Simulation summary

Q: What does r2SCAN meta-GGA give for Cu2HgSiTe2S2 (Fmm2, no. 42)?
A: The volume is 23.6 Å³ per atom.

Q: What does r2SCAN meta-GGA give for Sc3RuCoAlGa3 (P-6)?
A: The volume is 16.5 Å³ per atom.

Task: estimate the r²SCAN+SOC result for a cadmium dopant on a silver site (CdAg) (5-fold site) in La2Ag3InAl4 (P-4m2, no. 115) (1 in 12) (remark: doubtful: it includes the strain energy of another functional's geometry).
Answer: substitution energy 0.15 eV

Q: What does r²SCAN+rVV10 give for Ni2AuCu8 (C2/m)?
A: The density of states within about 0.4 eV of the Fermi level is 0.491 states/eV per atom.

Task: estimate the HSEsol result for Ti2Ni (Fd-3m).
Answer: density of states within about 0.4 eV of the Fermi level 0.538 states/eV per atom

Q: What does GAM give for In substituting for Sn (next to 2 Si and 2 Sn) in Sn2GeSi11 (P1) (1 in 4) (remark: doubtful: it includes the strain energy of another functional's geometry)?
A: The substitution energy is -0.01 eV.

Q: What does DFT (PBEsol) give for a neutral Al-on-Mo antisite in W3Mo3Al2 (R32) (32-atom cell)?
A: The density of states within about 0.4 eV of the Fermi level is 0.446 states/eV per atom.

Q: What does HSE06 hybrid DFT give for a neutral lead-on-barium antisite defect (PbBa) in Ba2PbRuO6 (I4/m, no. 87) (30-atom cell)?
A: The net spin moment of the cell is 10.02 μB and the largest spin moment on one atom is 1.973 μB.